First-principles data

Co₂PtNi₃ (space group Amm2, no. 38) / optPBE-vdW (remark: doubtful: it includes the strain energy of another functional's geometry) / formation enthalpy: 0.01 eV atom⁻¹
trinickel boride (space group Cmcm, no. 63) / HSEsol / density of states within about 0.2 eV of the Fermi energy: 0.381 states/eV per atom
CsCl-type CaHg (space group Pm3̄m, no. 221), (110) slab, 10.5 Å thick film / GGA-PBEsol / surface energy γ: 0.68 J/m2
Ta₃V₂C₅ (space group C2/m, no. 12), germanium-on-carbon substitution (next to 3 Ta and 3 V), substitution level 1/15 / PET-OMat-S (machine-learned potential) / substitution energy: 2.67 eV
NbWMn₄ (space group F4̄3m, no. 216) / GGA-PBEsol / density of states within about 0.4 eV of the Fermi energy: 1.399 states/eV per atom / degree of spin polarisation around E_F: 0.15 % / maximum local spin moment: 0.091 Bohr magnetons
Ta₅V₂C₇ (space group R3̄m, no. 166) / r²SCAN / formation enthalpy: -0.67 eV atom⁻¹
KOsOBr4 (space group C2/m), sheet, 2 layers / LDA / work function φ: 6.53 eV
SnPt₂O₆ (space group C2/m, no. 12), two-dimensional crystal, 1 ML / mTASK / E_vac − E_CBM: 4.42 eV